With optPBE-vdW, we obtain for Ta replacing Zr in Sc2ZrAl6 (space group P6/mmm) (1 in 6) a density of states within about 0.4 eV of the Fermi level of 0.405 states/eV per atom.
With PBEsol, we obtain for Nb9Pd25Au2 (space group C2) (far pair) a density of states within about 0.4 eV of the Fermi level of 0.512 states/eV per atom.
With LDA, we obtain for a neutral Mg-on-Y antisite defect in Mg3Y3AgCuZn (space group P-6) (27-atom cell) a density of states within about 0.4 eV of the Fermi level of 0.771 states/eV per atom.
With OFR2, we obtain for a neutral Cu-on-Ni antisite in CuCoNiS4 (space group Imma) (28-atom cell) a density of states within about 0.4 eV of the Fermi level of 0.479 states/eV per atom.